Compound & Symmetry & System & Method & Remark & Result \\
\hline
Ti-site-substituted PbTiO$_3$ in the perovskite structure (2 Zr per 8 f.u.) & - & single SQS, zero stress, space group P4mm, pseudocubic axes a ≤ b ≤ c & PBEsol on r2SCAN+rVV10 geometries & not checked against measurements; functionals give different forms of the perovskite cell & avg. Pb Born effective charge (BEC, aa component) 3.75 e; average Pb Born charge Z* parallel to b 3.75 e; avg. Pb Born effective charge (BEC, cc component) 3.25 e; avg. Zr Born effective charge (BEC, aa component) 6.08 e; average Zr Born charge Z* parallel to b 6.08 e; avg. Zr Born effective charge (BEC, cc component) 5.89 e \\
α-quartz germania & P3$_1$21, no. 152 & point defect B$_\text{Ge}$, spin-polarized, total moment 1 μB at charge state 0 and 0 μB at charge state -1 & DD-r2SCAN & the carrier changes its orbital on the way; one vibration describes it poorly; such barriers missed their lab check, and real ones can be far lower & nonradiative electron capture barrier in the Marcus approximation, charge state 0 before capture 0.68 eV \\
thermal atomic layer deposition of HfSi on the silicon-terminated HfSi(210) surface (lattice parameters b < c < a) using HfBr$_4$ followed by SiH$_3$N(CH$_3$)$_2$ & - & doses: 10 Pa for 2 s then 100 Pa for 10 s, with 5 s purges & a mean-field microkinetic model on r2SCAN+rVV10//rev-vdW-DF2 (worse than guessing on published processes) & this model missed its lab check; saturation is unsure, as dense layers rebuild the surface; no growth of HfSi; that may be false, as this functional puts deposition too far uphill & net Hf gain per ALD cycle at a substrate temperature of 200 °C 0.00 atoms/nm²; net Si gain per ALD cycle at a substrate temperature of 200 °C 0.00 atoms/nm²; net Hf gain per ALD cycle at a substrate temperature of 300 °C 0.00 atoms/nm²; net Si gain per ALD cycle at a substrate temperature of 300 °C 0.00 atoms/nm²; net Hf gain per ALD cycle at a substrate temperature of 400 °C 0.00 atoms/nm²; net Si gain per ALD cycle at a substrate temperature of 400 °C 0.00 atoms/nm² \\
the gas-phase abstraction Ta(CH3)3Cl2 + H → Ta(CH2)(CH3)2Cl2 + H2 & - & - & transition-state theory with Eckart tunneling on ωB97M-V//ωB97X-D3(BJ) & not checked against measurements & high-pressure-limit log₁₀(reaction efficiency per collision) at 100 °C -5.1; high-pressure-limit log₁₀(reaction efficiency per collision) at 200 °C -4.4; high-pressure-limit log₁₀(reaction efficiency per collision) at 300 °C -3.9; high-pressure-limit log₁₀(reaction efficiency per collision) at 400 °C -3.5 \\
hydroxylated (101) face of α-cristobalite SiO$_2$ with 4.9 OH nm⁻² present as single silanols & - & loss peak (mostly the O-H stretch of weakly hydrogen-bonded OH bonded to Si; the higher in wavenumber of 2 such) in the infrared difference spectrum (after less before, reacting groups only, field normal to the surface, 20 cm-1 line width) of the step O-H* + Ir(MeCp)(chd) → O-Ir(chd)* + MeCpH (chd = 1,3-cyclohexadiene), supercell cross-section 1.6 nm² & r2SCAN+rVV10 & not checked against measurements; the product may have lower forms & magnitude of the negative IR difference peak per cell, as the intensity of one line of equal height 3.9 km/mol \\
(110) CoF$_2$ & - & reaction Co* + F* + CH4(g) → Co(CH3)* + HF(g) at a top Co atom (originally bonded to 5 F), 1.25 nm^2 surface supercell & HSE06-D3(BJ)//r2SCAN+rVV10 & not checked against measurements & ΔE$_{uptake}$ of the ligand 2.26 eV \\
elementary step Al(CH$_3$)$_3$Cl* + NiCl* → Al(CH$_3$)$_2$Cl* + Ni(CH$_3$)Cl* on Al-terminated NiAl(100) & - & - & harmonic transition-state theory on RPBE//rev-vdW-DF2 & the saddle has no imaginary mode on a rigid slab; close to its periodic image, so may depend on the cell's size & log₁₀(k_−1/s⁻¹), reverse step, per site with θ = 1 for each reacting adsorbate, T = 300 °C -1.6 \\
MoF$_6$ on the N(CH$_3$)$_2$-modified Mo$_3$Si(110) slab (silicon termination, initial N(CH$_3$)$_2$ surface density 3.0 per nm²) & - & cell cross-section 1.35 nm^2 & rev-vdW-DF2 & the layer rearranges into a higher form than its reference, and a lower one may exist & Bader charge on the adsorbate (net) -1.66 e; adsorption-induced work function change 1.29 eV; largest harmonic frequency of the adsorbed species 622 cm^-1 \\
a-InGaO (In:Ga = 2:1) & - & In atom (with a share of the trapped electrons; neighbours O at 2.16, 2.25, 2.25 and 2.27 Å; nearest metal In at 2.86 Å; 1.89 Å from the defect) at an O vacancy holding one H (charge -1; as H on metal; the missing O was bonded to 3 In and 1 Ga; nearest metals In at 1.9 Å, Ga at 2.1 Å, In at 2.1 Å, In at 2.6 Å and In at 3.3 Å) & r2SCAN & a learned potential made the glass; the structure isn't a minimum in HSE06; it may ionize in a larger cell; metals trap two of the electrons, and in HSE06 such forms are almost never as stable as charge +1 & Δn$_s$ in the atomic sphere relative to the same atom without the defect 0.16 \\
titanium trialuminide & I4/mmm, no. 139 & Mo diffusing by the vacancy mechanism, starting from an Mo_Al–V_Al pair, whose minimum-energy arrangement puts Mo on the Ti sublattice & PBEsol on r2SCAN geometries & not checked against measurements; a lower, disordered structure isn't counted; an upper bound; activation energies built on it missed their lab check & barrier to migration parallel to the (001) plane 1.64 eV; upper limit on the migration energy for diffusion in all three dimensions 2.03 eV; maximum saddle-point energy of the dopant-moving jumps, with the lowest dopant–vacancy pair as zero 1.25 eV \\
zinc-blende InP & F-43m & W on In's site, net spin 2 μB at charge +1 and 1 μB at charge 0 & r2SCAN & such barriers missed their lab check, and real ones can be far lower & E$_b$,n (classical, CC diagram, q = +1 before capture) 0.00 eV; nonradiative electron capture barrier in the Marcus approximation, charge state +1 before capture 0.00 eV; hole capture barrier from Marcus theory (initial charge state 0) 2.35 eV \\
layered hexagonal (held flat) Al0.75Sc0.25N with O on 6.25% of the anion sites and compensating vacancies on 2.08% of the cation sites & - & clamped to the wurtzite phase's (0001) plane at +3% biaxial strain, one quasi-random Al35Sc12N45O3 cell & PBEsol & not checked against measurements & cell parameter a 3.325 Å; unit-cell parameter c 4.319 Å \\